* Na3In(PO4)2 [C2/m]: r²SCAN temperature coefficient of the valence band edge at 300 K (fixed lattice) 0.64 meV/K, zero-point renormalization of the valence band maximum at fixed lattice parameters 378 meV, electron–phonon renormalisation of the valence band maximum at 300 K with fixed lattice parameters 494 meV